First-principles data

At the r2SCAN meta-GGA level, an O atom (bonded to 2 In and 1 Ga; 3.76 Å from the defect) at interstitial H (charge -1; as a hydroxyl; nearest metals In at 2.6 Å, Zn at 2.6 Å, Ga at 2.7 Å, Ga at 2.8 Å and In at 3.0 Å) in InGaZnO4 in the amorphous phase (remark: not checked against measurements; a learned potential made the glass; metals trap two of the electrons, and in HSE06 such forms are almost never as stable as charge +1; includes a lasting rearrangement of the glass; without the cell's charged background, about 0.2 eV higher per unit of positive charge; with the core hole its sign may differ) shows an initial-state O 1s core-level binding energy shift relative to the O average in the defect-free film of -0.46 eV and an initial-state oxygen 1s core-electron binding energy minus that of the same atom without the defect of 0.07 eV.